DFT results

Q: What does HSE06 hybrid DFT give for a neutral Mn vacancy (V_{Mn}) in Rb3Mn2Br7 (I4/mmm) (24-atom cell, from the pure elements) (remark: not the ground state; doubtful: it includes the strain energy of another functional's geometry)?
A: The defect formation energy is 4.53 eV.

Q: What does HSE06 hybrid DFT give for the (100) surface of Ti2VC3 (I4/mmm) (7.5 Å film) (remark: doubtful: it includes the strain energy of another functional's geometry)?
A: The surface energy is 3.66 J/m².

Q: What does MS-B86bl give for the (11-20) surface of In3PSb2 (P-3m1) (8.0 Å film)?
A: The work function is 4.40 eV.

Q: What does PBEsol+SOC give for ZrMnGe (Pnma)?
A: The net moment is 0.58 μB per atom.

Q: What does HSE06 hybrid DFT give for KH3Cu2S2O10 (C2/m)?
A: The calculated gap between filled and empty levels is 3.861 eV and the largest spin moment on one atom is 0.777 μB.

Task: estimate the optB88-vdW result for a neutral Zn vacancy (V_{Zn}) (site 3 of 3) in La2AgZn4Ge3 (P-4m2) (30-atom cell).
Answer: density of states within about 0.4 eV of the Fermi level 0.380 states/eV per atom

Task: estimate the DFT-LDA result for the (100) surface of Ni4Zn3Ge (I4/mmm) (9.6 Å film).
Answer: work function 4.49 eV

Task: estimate the r2SCAN meta-GGA result for Cr16CoNi (C2/m) (remark: doubtful).
Answer: mean distance from Co to its 8 nearest neighbours 2.454 Å and mean distance from Ni to its 8 nearest neighbours 2.465 Å